Simulation summary

formula	system	theory	remark	¹⁷O quadrupolar coupling constant C_Q [MHz]
low-density a-InGaZnO4 (ρ = 5.24 g/cm³)	O atom (bonded to 2 Ga and 1 Zn; 2.60 Å from the defect) at interstitial H (charge -1; as H on metal; nearest metals Ga at 1.6 Å, Zn at 1.8 Å, Ga at 3.0 Å, Zn at 3.2 Å and Ga at 3.3 Å)	LAK on r2SCAN geometries	such values missed their lab check; a learned potential made the glass; usually not the lowest form at this charge	-3.78